DFT results

## initially bare Si(100), with buckled dimers (p(2×2)), after adsorbing 10.2 H per nm², removal of one surface atom as SiH2(g), 1.18 nm² cell
RPBE//r2SCAN+rVV10 results
remark: not checked against measurements; a rebuilt layer, which a real surface needn't reach; an upper bound
removal energy at the easiest site found, with any ligands taken from the surface: 3.80 eV